Task: estimate the PBEsol with a finer k-mesh on r2SCAN+rVV10 geometries result for a shorted capacitor of wurtzite Al0.67Sc0.33N (0001) between Ti-ended TiN(111) electrodes (8 cation planes thick, ordered alloy with zigzag chains of the rarer cation, rock-salt TiN strained to fit the film, single domain, with Y in place of all the outermost cations at its top interface) (remark: not checked against measurements; the electrode is strained by up to 5.6%; an interface reacted).
Answer: energy difference between the polarities (polarized up minus down) 0.44 J/m²

Q: What does PBEsol with a finer k-mesh on r2SCAN+rVV10 geometries give for a shorted capacitor of polar (Pca21) Hf0.5Zr0.5O2 (001) between W(110) electrodes (8 cation planes thick, ordered alloy, bcc W strained to fit the film, abrupt single-domain model, polarization counted from cubic fluorite, with Ru in place of the metal of the electrode's first plane at its top interface) (remark: not checked against measurements; an electrode reconstructed)?
A: The energy difference between the polarities (polarized up minus down) is -0.59 J/m².